NaBH3 (space group #12); GGA-PBEsol; magnetic moment 0.00 Bohr magnetons per atom
Rb2NbOCl5 (space group Pc); r²SCAN; magnetic moment 0.00 Bohr magnetons per atom
V2H (divanadium hydride) (space group #21); r²SCAN; magnetic moment 0.00 Bohr magnetons per atom
LaZn5 (space group #191); r²SCAN; magnetic moment 0.00 Bohr magnetons per atom
BaHfAlP3 (space group #63); r2SCAN+rVV10; magnetic moment 0.00 Bohr magnetons per atom
SiSbH (space group #36); r2SCAN+rVV10; magnetic moment 0.00 Bohr magnetons per atom
Tl4SrSe3 (space group I4/mcm); r2SCAN+rVV10; magnetic moment 0.00 Bohr magnetons per atom
Cs3TlBr4 (space group #47); r2SCAN+rVV10; magnetic moment 0.00 Bohr magnetons per atom
LiHS (lithium hydrogen sulfide) (space group #40); r²SCAN; magnetic moment 0.00 Bohr magnetons per atom
KAuO2 (potassium aurate(III)) (space group #63); r²SCAN; magnetic moment 0.00 Bohr magnetons per atom
Na2Nb2TeS3 (space group #156); r²SCAN; magnetic moment 0.00 Bohr magnetons per atom
RaZrS3 (space group #221); r2SCAN+rVV10; magnetic moment 0.00 Bohr magnetons per atom
TmRh2P2 (space group #164); r²SCAN (remark: 4f moments left out); magnetic moment 0.00 Bohr magnetons per atom
Ti4InC2S (space group #187); r²SCAN; magnetic moment 0.00 Bohr magnetons per atom
I-Cu2MoS4 (space group I-42m); r2SCAN+rVV10; magnetic moment 0.00 Bohr magnetons per atom
Tl2CdSe2 (space group #115); r2SCAN+rVV10; magnetic moment 0.00 Bohr magnetons per atom
Li2PdAt6 (space group #162); r2SCAN+rVV10; magnetic moment 0.00 Bohr magnetons per atom
Ag2MnHfSe4 (space group #6); r2SCAN+rVV10; magnetic moment 0.00 Bohr magnetons per atom
AlSF (space group #187); GGA-PBE; magnetic moment 0.00 Bohr magnetons per atom
DyIr2Be3 (space group #191); r²SCAN (remark: 4f moments left out; the magnetic order is undecided); magnetic moment 0.07 Bohr magnetons per atom
Cs4Pb4Cl3F9 (space group #99); GGA-PBEsol; magnetic moment 0.00 Bohr magnetons per atom
Zn7Se5Br4 (space group I-4m2); r2SCAN+rVV10; magnetic moment 0.00 Bohr magnetons per atom
Li3Sc(BO3)2 (space group #14); r²SCAN; magnetic moment 0.00 Bohr magnetons per atom
Pt4Cd2Si (space group #123); r²SCAN; magnetic moment 0.00 Bohr magnetons per atom
Zr2TeS (space group #187); r²SCAN; magnetic moment 0.00 Bohr magnetons per atom
LaBi (space group Fm-3m); GGA-PBEsol; magnetic moment 0.00 Bohr magnetons per atom
VOBr2 (vanadyl dibromide) (space group #71); r2SCAN+rVV10; magnetic moment 0.00 Bohr magnetons per atom
Na2BeSi2O6 (space group #121); r²SCAN; magnetic moment 0.00 Bohr magnetons per atom
SrRhTl6 (space group #123); r²SCAN; magnetic moment 0.00 Bohr magnetons per atom
Rb2KAu3As2 (space group #166); r2SCAN+rVV10; magnetic moment 0.00 Bohr magnetons per atom
BiBrCl2 (space group #12); r2SCAN+D4; magnetic moment 0.00 Bohr magnetons per atom
CrTiO3 (space group #33); r2SCAN+U; magnetic moment 0.00 Bohr magnetons per atom